{"formula": "Pm-3m VIr3(111) on P4/ncc Sr3SiO5(110)", "xc": "r²SCAN+rVV10", "shortest interfacial contact distance [angstrom]": 1.72, "interface dipole barrier [eV]": 2.79}
{"formula": "monoclinic Ni3Sn4(100)/tetragonal WO3(001) junction", "xc": "r²SCAN+rVV10", "shortest interfacial contact distance [angstrom]": 1.95, "interface dipole barrier [eV]": -1.98}
{"formula": "Pm-3m TaIr3(111) on Pnma GdScO3(110), fit 2", "xc": "r²SCAN+rVV10", "shortest interfacial contact distance [angstrom]": 1.95, "interface dipole barrier [eV]": 2.89}
{"formula": "orthorhombic W2C(010)/monoclinic Ta2O5(110) junction", "xc": "r²SCAN+rVV10", "shortest interfacial contact distance [angstrom]": 2.00, "interface dipole barrier [eV]": 1.11}
{"formula": "orthorhombic BaAg2(112)/orthorhombic Ag2SiO3(011) junction", "xc": "r²SCAN+rVV10", "shortest interfacial contact distance [angstrom]": 2.49, "interface dipole barrier [eV]": -1.34}
{"formula": "Fm-3m Au(111) on Fm-3m K2Te(111)", "xc": "r²SCAN+rVV10", "shortest interfacial contact distance [angstrom]": 2.94, "interface dipole barrier [eV]": 3.02}
{"formula": "cubic ThN(100)/cubic PbTiO3(100) junction", "xc": "r²SCAN+rVV10", "shortest interfacial contact distance [angstrom]": 2.40, "interface dipole barrier [eV]": -1.20}
{"formula": "Fm-3m VH2(111) on Pm-3m FeNi3(111)", "xc": "r²SCAN+rVV10", "shortest interfacial contact distance [angstrom]": 1.63}
{"formula": "fluorite-type NiSi2(110)/chalcopyrite AgAlTe2(101) junction", "xc": "r²SCAN+rVV10", "shortest interfacial contact distance [angstrom]": 2.41, "interface dipole barrier [eV]": 0.303}
{"formula": "R-3m Bi4Se3(0001) on R3m MoS2(0001)", "xc": "r²SCAN+rVV10", "shortest interfacial contact distance [angstrom]": 3.44, "interface dipole barrier [eV]": -0.351}
{"formula": "orthorhombic Ru5Si3(100)/monoclinic B4C(010) junction", "xc": "r²SCAN+rVV10", "shortest interfacial contact distance [angstrom]": 1.87, "interface dipole barrier [eV]": -0.285}
{"formula": "hexagonal TiB2(10-12)/post-perovskite CaPtO3(011) junction", "xc": "r²SCAN+rVV10", "shortest interfacial contact distance [angstrom]": 1.43, "interface dipole barrier [eV]": -2.32}
{"formula": "hexagonal PdTe(10-10)/tetragonal PbTiO3(100) junction", "xc": "r²SCAN+rVV10", "shortest interfacial contact distance [angstrom]": 3.00, "interface dipole barrier [eV]": -0.0837}
{"formula": "fcc Al(110)/InSe(0001) (P-6m2) junction", "xc": "r²SCAN+rVV10", "shortest interfacial contact distance [angstrom]": 2.85, "interface dipole barrier [eV]": -0.0786}
{"formula": "Fm-3m ScS(100) on Fm-3m ZrO2(111)", "xc": "r²SCAN+rVV10", "shortest interfacial contact distance [angstrom]": 2.02, "interface dipole barrier [eV]": -0.600}
{"formula": "rhombohedral MoS2(0001)/cubic ZnAl2O4(111) junction", "xc": "r²SCAN+rVV10", "shortest interfacial contact distance [angstrom]": 2.26}